First-principles data

* triclinic C12H12ClNO2S3 (space group P-1, No. 2): r2SCAN+rVV10 mean Bader charge on carbon atoms 0.08 e, mean Bader charge on hydrogen atoms 0.12 e, mean Bader charge on oxygen atoms -1.28 e, mean Bader charge on nitrogen atoms -1.33 e, mean Bader charge on sulfur atoms 0.59 e, mean Bader charge on chlorine atoms -0.25 e
* tetragonal BaAgAs (space group I4_1md, No. 109): r2SCAN+rVV10 mean Bader charge on barium atoms 1.33 e, mean Bader charge on silver atoms -0.23 e, mean Bader charge on arsenic atoms -1.10 e